With PET-MAD-S 1.6+D3(BJ) (machine-learned potential), we obtain for Sb2STe2 (#160) (under biaxial strain of -0.5% in the (0001) plane) a lowest zone-centre optic mode frequency (negative when imaginary) of 55.16 1/cm. Calculations on the Nb-W-Al compound NbW2Al (#225) with PBE yield a lowest zone-centre optic mode frequency (negative when imaginary) of 94.30 1/cm.